crystal, space group, case, method, remark, result
wurtzite AlN, "P63mc, No. 186", "C–Ti defect pair (C_N–Ti_Al), charge +1, spin 1/2, about C3v symmetry, nucleus: Al with 4 N at 1.89 to 1.90 Å, 4.32 Å from the atom with the most spin, mean of 6 alike", PBEsol on HSE06 geometries, "the sign means little, as η is near 1", ²⁷Al C_Q 1.28 MHz
alpha-Al2O3, R-3c, "Li on Al's site, charge -1, spin 1/2, about C1 symmetry, nucleus: Al with 6 O at 1.86 to 1.95 Å, 1.92 Å from the atom with the most spin", DD-PBE0 on HSE06 geometries, -, ²⁷Al C_Q 5.04 MHz; Voronoi atomic spin population ρ -0.006 electrons